Simulation summary

crystal & space group & case & method & remark & result \\
\hline
wurtzite GaN & P63mc & As on N's site next to Be on Ga's site, charge +1, Cs symmetry, local vibrational mode: the 3rd highest of 7, mostly of atoms other than the defect's Be, in a phonon gap & r2SCAN meta-GGA & the structure may be metastable in r2SCAN; the structure changed as it relaxed & fraction of the mode's kinetic energy on an N atom 1.70 Å from the defect's Be (larger fraction of 2 such atoms) 0.34; KE(N)/KE(mode) for N at 1.70 Å from defect Be (lower ratio of 2 such atoms) 0.25; fractional contribution to the kinetic energy of the mode from one nitrogen atom located 1.71 Å from the defect beryllium 0.06; KE(defect Be)/KE(mode) 0.05 \\
GaP (gallium phosphide) & - & oxygen at the phosphorus position complexed with oxygen at the phosphorus position (O$_{\mathrm{P}}$–O$_{\mathrm{P}}$), charge +2, C2v symmetry, local vibrational mode: the 3rd highest of 6 found about its light atoms, shared by the defect's O and O & r2SCAN meta-GGA & may lie within the host's longitudinal optical band & fractional contribution of one of the defect's two oxygen atoms to the kinetic energy of the mode 0.40; modal KE fraction on the other defect O 0.40; fraction of the mode's kinetic energy on a Ga atom 1.99 Å from the defect's O atom 0.04; vibration angle from a ⟨111⟩ direction for one of the two defect O atoms 17 deg \\
zinc-blende InP & F-43m & P on In's site next to Sn on In's site, charge +1, Cs symmetry, local vibrational mode: the 3rd highest of 11, mostly of atoms other than the defect's P, in a phonon gap & r2SCAN meta-GGA & - & fraction of the mode's kinetic energy on one P atom 2.26 Å from the defect P (largest among 3 such atoms) 0.40; fraction of the mode's kinetic energy on one P atom 2.26 Å from the defect P (2nd largest among 3 such atoms) 0.15; mode kinetic energy fraction on the 3rd largest contributor of the 3 P neighbours 2.26 Å from the defect's P 0.03; fraction of the mode's kinetic energy on a nearby P atom 0.03 \\
A-La$_2$O$_3$ & - & strontium at the lanthanum position complexed with aluminum at the lanthanum position (Sr$_{\mathrm{La}}$–Al$_{\mathrm{La}}$), charge -1, C1 but nearly Cs symmetry, local vibrational mode: the 4th highest of 4 & r2SCAN meta-GGA & - & KE(defect Al)/KE(mode) 0.30; kinetic energy distribution (KED) fraction for the most strongly contributing of 3 O atoms located 1.80 Å from the defect Al 0.21; proportion of the vibrational mode's kinetic energy carried by an O neighbour 1.80 Å away from the Al of the defect (2nd greatest share of 3 such neighbours) 0.17; mode kinetic energy fraction on O at 1.80 Å from the defect Al atom (3rd highest value among 3 such neighbors) 0.14; fractional contribution to the kinetic energy of the mode from one oxygen atom located 1.79 Å from the defect aluminum 0.07; angle between the c axis and the displacement of the defect Al atom 14 deg \\
alpha-Al$_2$O$_3$ & No. 167 & native oxygen interstitial complexed with silicon at the aluminum position (O$_{\mathrm{i}}$–Si$_{\mathrm{Al}}$), charge -3, C1 symmetry, local vibrational mode: the only one found about its light atoms, mostly of atoms other than the defect's Si and O & r2SCAN meta-GGA & may depend on the cell's size and k-points & fractional contribution to the kinetic energy of the mode from one oxygen atom located 1.78 Å from the defect silicon 0.51; fractional contribution to the kinetic energy of the mode from one oxygen atom located 1.72 Å from the defect silicon 0.20; KE(defect O)/KE(mode) 0.08; fraction of the mode's kinetic energy on a nearby O atom 0.08 \\
monoclinic HfO$_2$ & No. 14 & tin at the hafnium position complexed with nitrogen at the oxygen position (Sn$_{\mathrm{Hf}}$–N$_{\mathrm{O}}$), charge +2, at a 3-fold site of O, C1 symmetry, local vibrational mode: the only one, mainly a stretch of O-N & r2SCAN meta-GGA & - & KE(defect N)/KE(mode) 0.56; fractional contribution to the kinetic energy of the mode from one oxygen atom located 1.40 Å from the defect nitrogen 0.43 \\
4H-SiC & - & oxygen interstitial complexed with gallium at the silicon position (O$_{\mathrm{i}}$–Ga$_{\mathrm{Si}}$), 4H polytype, charge 0, Cs symmetry, local vibrational mode: the 2nd highest of 2, mostly of atoms other than the defect's O & r2SCAN meta-GGA & - & fraction of the mode's kinetic energy on a C atom 1.36 Å from the defect's O atom 0.77; normalised kinetic energy distribution (KED) weight of the Si atom contributing more to the mode out of 2 nearby 0.10; modal KE fraction (nearby Si, lower value of 2) 0.10 \\
GaAs (gallium arsenide) & - & hydrogen interstitial complexed with an arsenic vacancy (H$_{\mathrm{i}}$–V$_{\mathrm{As}}$), charge 0, Cs symmetry, local vibrational mode: the 2nd highest of 3, a bend or wag of H across its bond to Ga & r2SCAN meta-GGA & the cell may be too small; less sure, as it changed much with one k-point & KE(defect H)/KE(mode) 0.97; tilt of the defect H atom's oscillation direction away from ⟨110⟩ 0 deg \\
2H-WS$_2$ & - & hydrogen interstitial complexed with niobium at the tungsten position (H$_{\mathrm{i}}$–Nb$_{\mathrm{W}}$), 2H polytype, at the measured lattice, charge 0, C2v symmetry, local vibrational mode: the highest of 5 & r2SCAN meta-GGA & - & KE(defect H)/KE(mode) 0.99; angle between the c axis and the displacement of the defect H atom 90 deg \\
HfZrO$_4$ (hafnium zirconium oxide) & No. 7 & native oxygen interstitial complexed with silicon at the hafnium position (O$_{\mathrm{i}}$–Si$_{\mathrm{Hf}}$), polar orthorhombic phase, Hf and Zr in alternate (001) planes, charge +2, at a 4-fold site of O, C1 symmetry, local vibrational mode: the 4th highest of 5, mainly a stretch of O-Si & r2SCAN meta-GGA & - & fractional contribution to the kinetic energy of the mode from one oxygen atom located 1.64 Å from the defect silicon 0.55; KE(defect Si)/KE(mode) 0.33; fractional contribution to the kinetic energy of the mode from one oxygen atom located 1.65 Å from the defect silicon 0.05 \\
diamond (C) & - & native carbon interstitial complexed with a native carbon interstitial (C$_{\mathrm{i}}$–C$_{\mathrm{i}}$), charge 0, C1 symmetry, local vibrational mode: the 4th highest of 5 found about its light atoms, mainly a stretch of C-C & r2SCAN meta-GGA & the defect has a further local mode, which wasn't calculated & kinetic-energy weight of the mode on the defect C more distant from its closest C 0.49; fractional contribution to the mode kinetic energy from one C neighbor 1.38 Å from the defect's C 0.46; angle of the eigenvector from a ⟨100⟩ direction on the defect's C with the longer distance to its nearest C 20 deg \\
AlN (aluminum nitride) & - & native nitrogen interstitial complexed with boron at the aluminum position (N$_{\mathrm{i}}$–B$_{\mathrm{Al}}$), charge +2, Cs symmetry, local vibrational mode: the 5th highest of 5, in a phonon gap & r2SCAN meta-GGA & - & KE(defect B)/KE(mode) 0.11; normalised kinetic energy distribution (KED) weight of the Al atom contributing more to the mode out of 2 nearby 0.09; fraction of the mode's kinetic energy on an N atom 1.47 Å from the defect's B (larger fraction of 2 such atoms) 0.07; KE(N)/KE(mode) for N at 1.47 Å from defect B (lower ratio of 2 such atoms) 0.07; modal KE fraction (nearby Al, lower value of 2) 0.07; E$_{kin}$(atom)/E$_{kin}$(mode) for N at 1.42 Å from the defect N (larger ratio of 2 such atoms) 0.05 \\
bixbyite In2O3 & Ia-3 & N on O's site next to N on O's site, charge +3, C2 symmetry, local vibrational mode: the only one, mainly a stretch of N-N & r2SCAN meta-GGA & - & fractional contribution of one of the defect's two nitrogen atoms to the kinetic energy of the mode 0.50; modal KE fraction on the other defect N 0.50; angular deviation from ⟨110⟩ of the motion of the other atom of the defect's nitrogen pair 2 deg \\
2H-MoS$_2$ & - & hydrogen interstitial complexed with chlorine at the sulfur position (H$_{\mathrm{i}}$–Cl$_{\mathrm{S}}$), 2H polytype, at the measured lattice, charge -1, Cs symmetry, local vibrational mode: the 4th highest of 4, mostly of atoms other than the defect's H, in a phonon gap & r2SCAN meta-GGA & - & fraction of the mode's kinetic energy on a Cl atom 2.08 Å from the defect's H atom 0.61; fraction of the mode's kinetic energy on a nearby Mo atom 0.09; fraction of the mode's kinetic energy on a Mo atom 1.79 Å from the defect's H atom 0.02 \\
α-quartz GeO$_2$ & No. 152 & yttrium at the germanium position complexed with phosphorus at the germanium position (Y$_{\mathrm{Ge}}$–P$_{\mathrm{Ge}}$), charge 0, C1 symmetry, local vibrational mode: the highest of 9, mainly a stretch of O-P & r2SCAN meta-GGA & - & fractional contribution to the kinetic energy of the mode from one oxygen atom located 1.49 Å from the defect phosphorus 0.57; KE(defect P)/KE(mode) 0.39; fractional contribution to the kinetic energy of the mode from one oxygen atom located 1.54 Å from the defect phosphorus 0.02; angle between the c axis and the displacement of the defect P atom 73 deg \\
cubic Y$_2$O$_3$ & No. 206 & silicon at the yttrium position complexed with aluminum at the yttrium position (Si$_{\mathrm{Y}}$–Al$_{\mathrm{Y}}$), charge +1, C1 symmetry, local vibrational mode: the 3rd highest of 5, mainly a stretch of O-Si & r2SCAN meta-GGA & - & fractional contribution to the kinetic energy of the mode from one oxygen atom located 1.69 Å from the defect silicon 0.58; KE(defect Si)/KE(mode) 0.34; tilt of the defect Si atom's oscillation direction away from ⟨111⟩ 9 deg \\
cubic Sc$_2$O$_3$ & No. 206 & hydrogen interstitial complexed with an oxygen vacancy (H$_{\mathrm{i}}$–V$_{\mathrm{O}}$), charge 0, C1 symmetry, local vibrational mode: the 2nd highest of 2 & r2SCAN meta-GGA & the H fills the vacancy & KE(defect H)/KE(mode) 0.96; tilt of the defect H atom's oscillation direction away from ⟨111⟩ 8 deg \\
β-Si3N4 & P63/m & P on Si's site next to interstitial O, charge 0, Cs symmetry, local vibrational mode: the 2nd highest of 3, mostly of atoms other than the defect's P and O, in a phonon gap & r2SCAN meta-GGA & - & fraction of the mode's kinetic energy on an N atom 1.69 Å from the defect's P (larger fraction of 2 such atoms) 0.24; KE(N)/KE(mode) for N at 1.69 Å from defect P (lower ratio of 2 such atoms) 0.19; fraction of the mode's kinetic energy on a nearby N atom 0.11; KE(defect P)/KE(mode) 0.07; fractional contribution to the kinetic energy of the mode from one nitrogen atom located 1.66 Å from the defect phosphorus 0.02 \\
CuAu-I ordered InGaAs2 & P-4m2 & Si on Ga's site, In and Ga in alternate (001) planes (the real alloy is mostly random), charge +1, D2d symmetry, local vibrational mode: the 2nd highest of 2 & r2SCAN meta-GGA & - & KE(defect Si)/KE(mode) 0.81; kinetic energy distribution (KED) fraction for the most strongly contributing of 4 As atoms located 2.41 Å from the defect Si 0.04; proportion of the vibrational mode's kinetic energy carried by an As neighbour 2.41 Å away from the Si of the defect (2nd greatest share of 4 such neighbours) 0.04; mode kinetic energy fraction on As at 2.41 Å from the defect Si atom (3rd highest value among 4 such neighbors) 0.04; E$_{kin}$(atom)/E$_{kin}$(mode) for As at 2.41 Å from the defect Si (rank 4 of 4 such atoms, largest share first) 0.04; angle between the c axis and the displacement of the defect Si atom 2 deg \\
GaSb (gallium antimonide) & - & hydrogen interstitial complexed with silicon at the antimony position (H$_{\mathrm{i}}$–Si$_{\mathrm{Sb}}$), charge 0, C3v symmetry, local vibrational mode: the 3rd highest of 4, 2-fold degenerate & r2SCAN meta-GGA & - & KE(defect Si)/KE(mode) 0.67; KE(defect H)/KE(mode) 0.13; squared amplitude of the normalized mass-weighted eigenvector on a Ga atom 2.42 Å from the defect Si, largest of 3 such values 0.07; 2nd highest kinetic energy distribution (KED) fraction among the 3 gallium atoms 2.42 Å from the defect's silicon 0.07; fraction of the mode's kinetic energy on a Ga atom 2.42 Å from the defect's Si atom (3rd largest fraction among 3 such atoms) 0.07 \\
monoclinic Ga$_2$O$_3$ & - & zinc at the gallium position complexed with silicon at the gallium position (Zn$_{\mathrm{Ga}}$–Si$_{\mathrm{Ga}}$), charge +1, at a 4-fold site of Ga, C1 symmetry, local vibrational mode: the 4th highest of 4, mostly of atoms other than the defect's Si & r2SCAN meta-GGA & may lie within the host's longitudinal optical band & fractional contribution to the kinetic energy of the mode from one oxygen atom located 1.67 Å from the defect silicon 0.43; fractional contribution to the kinetic energy of the mode from one oxygen atom located 1.65 Å from the defect silicon 0.20; fractional contribution to the kinetic energy of the mode from one oxygen atom located 1.66 Å from the defect silicon 0.10; KE(defect Si)/KE(mode) 0.07; fractional contribution to the kinetic energy of the mode from one oxygen atom located 1.62 Å from the defect silicon 0.07 \\
rhombohedral LaAlO$_3$ & - & strontium at the lanthanum position complexed with nitrogen at the oxygen position (Sr$_{\mathrm{La}}$–N$_{\mathrm{O}}$), charge +2, C1 symmetry, local vibrational mode: the highest of 3 found about its light atoms & r2SCAN meta-GGA & - & KE(defect N)/KE(mode) 0.44; fractional contribution to the kinetic energy of the mode from one aluminum atom located 1.83 Å from the defect nitrogen 0.16; fraction of the mode's kinetic energy on a nearby O atom 0.14; fractional contribution to the kinetic energy of the mode from one oxygen atom located 1.46 Å from the defect nitrogen 0.13; fractional contribution to the kinetic energy of the mode from one oxygen atom located 1.51 Å from the defect nitrogen 0.08; angle between the c axis and the displacement of the defect N atom 61 deg \\
MgO (magnesium oxide) & - & magnesium vacancy complexed with boron at the magnesium position (V$_{\mathrm{Mg}}$–B$_{\mathrm{Mg}}$), charge -1, Cs symmetry, local vibrational mode: the 3rd highest of 4, mainly a stretch of O-B & r2SCAN meta-GGA & - & fractional contribution to the kinetic energy of the mode from one oxygen atom located 1.46 Å from the defect boron 0.36; fraction of the mode's kinetic energy on an O atom 1.39 Å from the defect's B (larger fraction of 2 such atoms) 0.25; KE(O)/KE(mode) for O at 1.39 Å from defect B (lower ratio of 2 such atoms) 0.24; KE(defect B)/KE(mode) 0.11 \\
Ge & - & fluorine interstitial complexed with a substitutional boron atom (F$_{\mathrm{i}}$–B$_{\mathrm{Ge}}$), at the measured lattice, charge 0, Cs symmetry, local vibrational mode: the 4th highest of 4 & r2SCAN meta-GGA & - & KE(defect F)/KE(mode) 0.61; KE(defect B)/KE(mode) 0.25; fraction of the mode's kinetic energy on a Ge atom 1.98 Å from the defect's F atom 0.05; kinetic energy fraction of the mode localized on the larger contributor of the 2 Ge neighbors at 2.13 Å from the defect B 0.03; lesser of the fractional contributions to the mode kinetic energy from the 2 Ge neighbours 2.13 Å away from the B of the defect 0.03; tilt of the defect F atom's oscillation direction away from ⟨111⟩ 4 deg \\